With r2SCAN+rVV10, we obtain for BaLaCuTe2Se (Cmcm) a square root of the a-axis mean-square displacement of Se at 298 K of 0.101 Å, a root mean square displacement (RMSD) of Se along the crystallographic b axis at 298 K of 0.104 Å and a root mean square atomic displacement (Se, ∥ c, 298 K) of 0.086 Å.

With hybrid DFT (HSE06), we obtain for MgTe (F-43m) an electronic contribution to the dielectric constant of 4.99, a refractive index n of 2.23, a refractive index anisotropy (Δn) of 0.000, a normal-incidence reflectance below the band gap of 0.146 and an electronic dipole polarizability of 9.10 Å³ per formula unit.

Calculations on monoclinic FeTiO₃ (Cc) with r2SCAN+U and HSE06 yield a highest thickness-shear piezoelectric coupling K² of 30.1 %, a highest e_31,f under substrate clamping of 2.46 C/m² and a largest piezoelectric energy harvesting (PEH) figure of merit of 21.2 GPa.

With DFT (r2SCAN), we obtain for cubic Ba₂YAuO₆ (Fm3̄m) (at 600 K) a median heat-carrier MFP of 3.9 nm, a median speed of heat-carrying phonons of 2.8 km s⁻¹ and a median phonon scattering time for heat-carrying modes of 1.8 ps.